DFT results

Calculations on gaseous Zr(MeCp)Me⁻ (quartet, anion of: methyl(methylcyclopentadienyl)zirconium) with r²SCAN-D4//ωB97X-D3(BJ) (remark: a ground state's spin is unsure) yield a doublet–quartet electronic energy gap (ED − EQ) of 0.08 eV.
With B2GP-PLYP-D3(BJ)//ωB97X-D3(BJ), we obtain for gaseous WF2(OH) (name: difluoro(hydroxo)tungsten) (remark: a ground state's spin is unsure) a doublet–quartet electronic energy gap (ED − EQ) of 0.05 eV.
With B2GP-PLYP-D3(BJ)//ωB97X-D3(BJ), we obtain for gaseous NbCl3⁻ (quartet, anion of: niobium trichloride) (remark: the doublet is spin-contaminated, so the true gap may differ much) a doublet–quartet electronic energy gap (ED − EQ) of 0.51 eV.
With PBE0-D3(BJ)//ωB97X-D3(BJ), we obtain for gaseous Mo(O)Et (name: ethyloxomolybdenum) (remark: the doublet is spin-contaminated, so the true gap may differ much) a doublet–quartet electronic energy gap (ED − EQ) of 0.46 eV.
With B2GP-PLYP-D3(BJ)//ωB97X-D3(BJ), we obtain for gaseous Ir(OH)⁻ (quartet, anion of: hydroxoiridium) (remark: a ground state's spin is unsure) a doublet–quartet electronic energy gap (ED − EQ) of 0.09 eV.
Calculations on gaseous OsH2⁻ (quartet, anion of: osmium dihydride) with r²SCAN-D4//ωB97X-D3(BJ) yield a doublet–quartet electronic energy gap (ED − EQ) of 0.27 eV.
Calculations on gaseous Ta(NMe2)⁺ (quartet, cation of: (dimethylamido)tantalum) with PBE0-D3(BJ)//ωB97X-D3(BJ) (remark: the doublet is spin-contaminated, so the true gap may differ much; a ground state's spin is unsure) yield a doublet–quartet electronic energy gap (ED − EQ) of 0.30 eV.
Calculations on gaseous RhI2 (name: rhodium diiodide) with ωB97M-V//ωB97X-D3(BJ) (remark: a ground state's spin is unsure) yield a doublet–quartet electronic energy gap (ED − EQ) of 0.03 eV.
With r²SCAN-D4//ωB97X-D3(BJ), we obtain for gaseous RhF2(NH2)⁺ (quartet, cation of: amidodifluororhodium) (remark: the doublet is spin-contaminated, so the true gap may differ much; a ground state's spin is unsure) a doublet–quartet electronic energy gap (ED − EQ) of 0.20 eV.
Calculations on gaseous TiCpF⁻ (quartet, anion of: (cyclopentadienyl)fluorotitanium) with r²SCAN-D4//ωB97X-D3(BJ) (remark: the doublet is spin-contaminated, so the true gap may differ much; a ground state's spin is unsure) yield a doublet–quartet electronic energy gap (ED − EQ) of 0.31 eV.
Calculations on gaseous TaCl2I⁻ (quartet, anion of: dichloroiodotantalum) with B2GP-PLYP-D3(BJ)//ωB97X-D3(BJ) yield a doublet–quartet electronic energy gap (ED − EQ) of 0.21 eV.
Calculations on gaseous TiEt (name: ethyltitanium) with ωB97M-V//ωB97X-D3(BJ) (remark: the doublet is spin-contaminated, so the true gap may differ much) yield a doublet–quartet electronic energy gap (ED − EQ) of 0.18 eV.
With PBE0-D3(BJ)//ωB97X-D3(BJ), we obtain for gaseous ZrCp(OH)⁻ (quartet, anion of: (cyclopentadienyl)(hydroxo)zirconium) (remark: a ground state's spin is unsure) a doublet–quartet electronic energy gap (ED − EQ) of 0.09 eV.
With ωB97M-V//ωB97X-D3(BJ), we obtain for gaseous Nb(NtBu) (name: (tert-butylimido)niobium) (remark: the doublet is spin-contaminated, so the true gap may differ much) a doublet–quartet electronic energy gap (ED − EQ) of 0.20 eV.
With ωB97M-V//ωB97X-D3(BJ), we obtain for gaseous CoCl(CO)2⁺ (quartet, cation of: dicarbonylchlorocobalt) a doublet–quartet electronic energy gap (ED − EQ) of 0.50 eV.
With B2GP-PLYP-D3(BJ)//ωB97X-D3(BJ), we obtain for gaseous ZrCl (name: zirconium monochloride) (remark: a ground state's spin is unsure) a doublet–quartet electronic energy gap (ED − EQ) of 0.06 eV.
With r²SCAN-D4//ωB97X-D3(BJ), we obtain for gaseous WCp(NO)⁻ (quartet, anion of: (cyclopentadienyl)(nitrosyl)tungsten) a doublet–quartet electronic energy gap (ED − EQ) of 0.24 eV.
With PBE0-D3(BJ)//ωB97X-D3(BJ), we obtain for gaseous CoI(CO)2⁺ (quartet, cation of: dicarbonyliodocobalt) (remark: the doublet is spin-contaminated, so the true gap may differ much; a ground state's spin is unsure) a doublet–quartet electronic energy gap (ED − EQ) of 0.19 eV.
With r²SCAN-D4//ωB97X-D3(BJ), we obtain for gaseous MoCl3(PMe3)2 (name: trichlorobis(trimethylphosphine)molybdenum) a doublet–quartet electronic energy gap (ED − EQ) of 0.26 eV.
Calculations on gaseous WOI (name: iodooxotungsten) with ωB97M-V//ωB97X-D3(BJ) (remark: the doublet is spin-contaminated, so the true gap may differ much) yield a doublet–quartet electronic energy gap (ED − EQ) of 0.49 eV.
Calculations on gaseous WH4⁻ (quartet, anion of: tungsten tetrahydride) with ωB97M-V//ωB97X-D3(BJ) (remark: the doublet is spin-contaminated, so the true gap may differ much) yield a doublet–quartet electronic energy gap (ED − EQ) of 0.30 eV.
With B2GP-PLYP-D3(BJ)//ωB97X-D3(BJ), we obtain for gaseous RhS (name: rhodium monosulfide) (remark: the doublet is spin-contaminated, so the true gap may differ much) a doublet–quartet electronic energy gap (ED − EQ) of 0.27 eV.
With PBE0-D3(BJ)//ωB97X-D3(BJ), we obtain for gaseous Co(SiCl3)⁺ (quartet, rearranged, cation of: (trichlorosilyl)cobalt) (remark: the doublet is spin-contaminated, so the true gap may differ much; a ground state's spin is unsure) a doublet–quartet electronic energy gap (ED − EQ) of 0.20 eV.
Calculations on gaseous IrF6 (name: iridium hexafluoride) with ωB97M-V//ωB97X-D3(BJ) (remark: the doublet is spin-contaminated, so the true gap may differ much) yield a doublet–quartet electronic energy gap (ED − EQ) of 0.53 eV.